Calculated properties

Compound & Symmetry & Method & E_f [eV/atom] & measured \\
\hline
CuBC₄N₄ & No. 215 & DFT-HSE06 & 0.24 & - \\
Rb2TeCl4 & I4/mmm & r2SCAN+rVV10 & -1.60 & - \\
NaAlTe₂ & No. 122 & r2SCAN+rVV10 & -0.80 & - \\
TaNi₉Sb₂ & No. 123 & DFT-r2SCAN & -0.17 & - \\
Zr₂Ti₂C₃ & No. 166 & DFT-r2SCAN & -0.84 & - \\
Th₂(CN₂)N₂ & No. 164 & DFT-r2SCAN & -1.47 & - \\
ordered Ba₀.₇₅Sr₀.₂₅Ag & No. 6 & DFT-r2SCAN & -0.26 & - \\
C14 HoOs₂ & - & DFT-r2SCAN & -0.39 & - \\
Sr₃TeO₆ & No. 14 & DFT-r2SCAN & -2.55 & - \\
scheelite-type NaReO₄ & - & DFT-r2SCAN & -1.98 & formation enthalpy = -1042 kJ/mol (298.15 K) \\
La₈Si₅ON₁₄ & No. 2 & DFT-r2SCAN & -1.71 & - \\
Gd₂ZrO₅ & No. 15 & DFT-HSE06 & -3.54 & - \\
ZnSnP₄O₁₂ & No. 15 & DFT-r2SCAN & -2.10 & - \\
MgAuF5 & P-1 & DFT-r2SCAN & -2.31 & - \\
La₂SbO & No. 129 & DFT-r2SCAN & -2.33 & - \\
Ca₂MgO₃ & No. 164 & DFT-HSE06 & -2.85 & - \\
LaSnO & No. 129 & r2SCAN+rVV10 & -2.40 & - \\
Cs₂CaBr₄ & No. 139 & r2SCAN+rVV10 & -2.19 & - \\
KLiMgTe2 & P2/m & DFT-r2SCAN & -1.23 & - \\
Sc4TeS2 & Cmcm & DFT-PBEsol & -1.53 & - \\
Fe₅Ni & No. 65 & DFT-r2SCAN & -0.05 & - \\
YCrO₄F & No. 12 & DFT-r2SCAN & -2.87 & - \\
Mg₂Ti₇O₁₅ & No. 11 & DFT-r2SCAN & -3.27 & - \\
BaV₂O₆ & No. 62 & DFT-r2SCAN & -2.81 & BaV2O6 (C222): formation enthalpy = -2282 kJ/mol, or -2.6279 eV/atom (298 K) \\